Computed values

## SrNiSiN (100) surface in P4/nmm, slab thickness = 5.6 Å
DFT-r2SCAN results
surface formation energy: 1.44 J/m²

## Rb$_{2}$MgCl$_{2}$I$_{2}$ (100) surface in I4/mmm, slab thickness = 12.7 Å
HISS+SOC results
E$_{vac}$ − E$_{VBM}$: 6.13 eV